DFT results

crystal; system; functional; remark; molecular adsorption energy (negative if bound) [eV]
clean Ru(0001); "RuO4 adsorbed on a full inhibitor layer of ethanethiol (bound by EtSH → C2H5S* + ½ H2; 6.3 per nm²), A = 1.57 nm² per cell"; r2SCAN+rVV10; "not checked against measurements; it binds more strongly between the inhibitors; the adsorbed precursor is ionized, so this holds only at about one per cell"; -1.46
clean Cu(111); "tetrakis(dimethylamido)hafnium adsorbed on a full inhibitor layer of iodoethane (bound by EtI → C2H5* + I*; 2.7 per nm²), A = 1.48 nm² per cell"; r2SCAN+rVV10; not checked against measurements; -0.75
pristine (100) surface of TiN; bis(dimethylamino)dimethylsilane adsorbed, A = 1.16 nm² per cell; optB88-vdW//r2SCAN+rVV10; not checked against measurements; -1.40
non-crystalline SiO2 with 4.1 surface OH groups per square nanometer; 2,2,6,6-tetramethyl-3,5-heptanedione (enol) adsorbed, A = 1.45 nm² per cell; ωB97M-V//r2SCAN+rVV10; "not checked against measurements; one patch of a glass that a learned potential made; the slab has a lower form"; -1.33
non-crystalline Al2O3 with 7.2 surface OH groups per square nanometer; "bis(ethylbenzene)molybdenum adsorbed on a full inhibitor layer of ethanol (bound by EtOH + OH* → C2H5O* + H2O; 5.4 per nm²), A = 1.11 nm² per cell"; optB88-vdW//r2SCAN+rVV10; "not checked against measurements; crowded by its periodic images; one patch of a glass that a learned potential made; the slab has a lower form"; -0.99
non-crystalline Si3N4 with 4.3 surface NH2 and 4.3 surface NH per square nanometer; "HfCl4 adsorbed on a full inhibitor layer of methanesulfonic acid (bound by MeSO3H + NH2* → CH3SO3* + NH3; 3.4 per nm²), A = 1.16 nm² per cell"; r2SCAN+rVV10; "not checked against measurements; one patch of a glass that a learned potential made; the slab has a lower form"; -1.41
clean W(110); "Mo(CO)6 adsorbed on a full inhibitor layer of thiophene (bound by thiophene → C4H4S*; 2.7 per nm²), less one molecule per cell,, A = 1.48 nm² per cell"; optB88-vdW//r2SCAN+rVV10; not checked against measurements; -0.67
non-crystalline HfO2 with 6.7 surface OH groups per square nanometer; "HfCl4 adsorbed on a full inhibitor layer of 3-hexyne (bound by hexyne + H* → C6H11*; 2.5 per nm²), less one molecule per cell,, A = 1.19 nm² per cell"; optB88-vdW//r2SCAN+rVV10; "not checked against measurements; one patch of a glass that a learned potential made"; -1.72
clean Mo(110); "dicarbonyl(methylcyclopentadienyl)(nitrosyl)molybdenum adsorbed on a full inhibitor layer of butanethiol (bound by BuSH → C4H9S* + ½ H2; 5.9 per nm²), less one molecule per cell,, A = 1.54 nm² per cell"; r2SCAN+rVV10; "not checked against measurements; it binds more strongly between the inhibitors"; -0.61
NH2/OH/NH-terminated amorphous Si2N2O (1.7, 3.4 and 3.4 groups/nm², respectively); tricarbonyl(trimethylenemethane)ruthenium adsorbed, A = 1.18 nm² per cell; r2SCAN+rVV10; "not checked against measurements; one patch of a glass that a learned potential made; the slab has a lower form"; -0.73